Calculated properties

HSE06 + spin-orbit coupling gives electrons in Bi3AsTe6 (R3m) a 600 K Seebeck coefficient when doped to 1e+18 carriers per cubic centimeter of -5 uV/K.
HSE06 + spin-orbit coupling predicts that holes in η-Ta2N3 has a 600 K Seebeck coefficient when doped to 1e+21 carriers per cubic centimeter of 9 uV/K.
HSE06 + spin-orbit coupling gives electrons in Mg2Pb (Fm-3m) a 600 K Seebeck coefficient when doped to 1e+18 carriers per cubic centimeter of -66 uV/K, a 600 K Seebeck coefficient when doped to 1e+19 carriers per cubic centimeter of -69 uV/K, a 600 K Seebeck coefficient when doped to 1e+20 carriers per cubic centimeter of -87 uV/K and a 600 K Seebeck coefficient when doped to 1e+21 carriers per cubic centimeter of -77 uV/K.
HSE06 + spin-orbit coupling gives holes in Ge2Sb2Se5 (P-3m1) a 600 K Seebeck coefficient when doped to 1e+18 carriers per cubic centimeter of -9 uV/K and a 600 K Seebeck coefficient when doped to 1e+19 carriers per cubic centimeter of -1 uV/K.